Simulation summary

r²SCAN+D3(BJ) gives a (100) slab of Au₅Ag (space group No. 65) (d_slab = 12.4 Å) a calculated band gap of 0.00 eV.
r²SCAN+D3(BJ) gives Hf₂S₃Se (space group No. 6) (remark: doubtful: two programs disagree under rVV10) a hole mass (harmonic mean over directions) of 0.364 m_e.
vdW-DF2 gives CdPbHg₆Se₈ (space group No. 6) (remark: doubtful: the gap is so narrow that the bands may be crossed or inverted) a calculated band gap of 0.09 eV.
r²SCAN predicts that a (112̄0) slab of LiNbO3-type LiUO₃ (d_slab = 8.1 Å) (remark: doubtful: it includes the strain energy of another functional's geometry) has a surface energy of 1.13 J/m2.
PET-OMat-S (machine-learned potential) predicts that a (112̄0) slab of CdHg₃ZnTe₅ (space group No. 160) (d_slab = 9.1 Å) has a surface energy of 0.12 J/m2.
r²SCAN predicts that a (100) slab of Ti₂Te (space group No. 139) (d_slab = 8.7 Å) has a mean distance to the nearest neighbour of 2.826 Å, a distance between the film's outermost nuclei of 7.079 Å and a shortest distance between two atoms of 2.791 Å.
r²SCAN+rVV10 gives the point defect Pt_Zr in 1T-ZrTe₂ (space group No. 164) (site fraction 1/9) (remark: doubtful: it includes the strain energy of another functional's geometry) a substitution energy of 3.02 eV.
r²SCANh predicts that the point defect Bi_Sb (site 2 of 2) in Ga₃PAsSb (space group No. 8) (doped with 25% bismuth) (remark: doubtful: the step to a band edge, which was taken from another method's bands, may not hold here) has a calculated widest gap near the Fermi level of 0.276 eV and a calculated gap between filled and empty levels of 0.276 eV.
GGA-PBEsol predicts that the (100) surface of Hf2RuGe2 (space group P4/mbm) (9.6 Å film) has a density of states within about 0.2 eV of the Fermi level of 0.681 states/eV per atom.
GGA-PBEsol predicts that a (112̄0) slab of SrPtZn (space group No. 194) (d_slab = 8.7 Å) has a calculated band gap of 0.00 eV.
HSE06+D3(BJ) gives an ultrathin sheet of PtPdTe₃S (space group No. 156) (thickness 1 layer) (remark: doubtful: it includes the strain energy of another functional's geometry) an energy of formation of -0.22 eV/atom.
r²SCAN gives the neutral point defect V_In (site 4 of 4) in CaLa₂In₉ (space group No. 123) (24-atom cell, chemical potentials of the pure elements) a defect formation energy of 1.08 eV.
GGA-PBEsol predicts that CrPt₄PdP (space group No. 123) has a density of states within about 0.4 eV of the Fermi level of 0.707 states/eV per atom, a spin polarisation near the Fermi level of 74.08 % and a largest spin moment on one atom of 3.030 μB.
GGA-PBEsol gives a (001) slab of Sc₃Se₂S (space group No. 71) (d_slab = 17.1 Å) a density of states within about 0.2 eV of the Fermi level of 0.505 states/eV per atom.
B3LYP predicts that Te substituting for Nb in tetragonal YNbO4 (space group I41/a) (25% Te) (remark: doubtful: a reported test of magnetic order or of stability may not show what is said of it) has a calculated widest gap near the Fermi level of 2.144 eV and a calculated gap between filled and empty levels of 1.742 eV. In experiments on undoped YNbO4 (C2/c), the band gap is 4.1 eV.
GGA-PBEsol gives the neutral point defect V_K in KTaO₃ (space group No. 12) (30-atom cell, chemical potentials of the pure elements) a defect formation energy of 4.28 eV.
r²SCAN gives a (010) slab of In₄GaTe₅ (space group No. 71) (d_slab = 12.3 Å) a surface energy of 0.17 J/m2.
GGA-PBEsol gives CaLa₅Au₆ (space group No. 71) an energy of formation of -0.75 eV/atom.
r²SCAN+rVV10 gives BaCaO₂ (space group No. 62) an energy of formation of -3.00 eV/atom.
r²SCAN predicts that the neutral point defect Oᵢ in BaTi₂Nb₂O₆ (space group No. 123) (33-atom cell, chemical potentials of the pure elements) has a defect formation energy of -3.78 eV.
GGA-PBEsol gives a (001) slab of Nb₂Sn₃ (space group No. 64) (d_slab = 10.6 Å) a work function of 4.29 eV.
r²SCAN+rVV10 predicts that Sn substituting for Rh in L12 TaRh3 (space group Pm-3m) (1 in 24) has a density of states within about 0.4 eV of the Fermi level of 0.517 states/eV per atom.
r²SCAN predicts that As substituting for C (site 2 of 2) in AgC2N3 (space group Pnma) (1 in 16) has a net spin moment of the cell of 1.001 μB and a largest spin moment on one atom of 0.459 μB.
GGA-PBEsol gives the neutral point defect Fᵢ in Cd₃Hg₂ZnTe₆ (space group No. 1) (36-atom simulation cell) a calculated widest gap near the Fermi level of 0.240 eV and a calculated gap between filled and empty levels of 0.000 eV.
HSE gives the (101) surface of InGa2Te4 (space group I-42m) (16.3 Å film) a density of states within about 0.2 eV of the Fermi level of 0.377 states/eV per atom.
SevenNet-0 (machine-learned potential) predicts that Cu₂SnTe₂S (space group No. 9) has a volume of 26.2 Å³/atom.
HSE predicts that a (010) slab of Sr₃InAlSi₂ (space group No. 44) (d_slab = 4.8 Å) has a density of states within about 0.2 eV of the Fermi level of 0.750 states/eV per atom.
r²SCAN predicts that a (101) slab of IrIn₂ (space group No. 140) (d_slab = 6.4 Å) has a mean distance to the nearest neighbour of 2.678 Å, a distance between the film's outermost nuclei of 4.942 Å and a shortest distance between two atoms of 2.640 Å.
r²SCAN gives a (010) slab of Cd₅S₂Se₂Te (space group No. 8) (d_slab = 8.6 Å) a surface energy of 0.35 J/m2.
DFT-LDA predicts that Al₅NAs₄ (space group No. 8) has a mean electron mass of 0.12 m_e.
HISS+SOC gives the (100) surface of SrMg2PtGa (space group I4mm) (8.7 Å film) a work function of 3.37 eV.
r²SCAN+rVV10 gives the (110) surface of MgCd2Se3 (space group C2/m) (11.2 Å film) an ionization energy of 5.19 eV.